First-principles data

| formula | symmetry | method | average volume per atom [Å³ per atom] |
|---|---|---|---|
| monoclinic Al4GaPAs4 | Cm | GAM | 23.3 |
| hexagonal In3CuIr2Mg3 | P-62m | r2SCAN | 17.7 |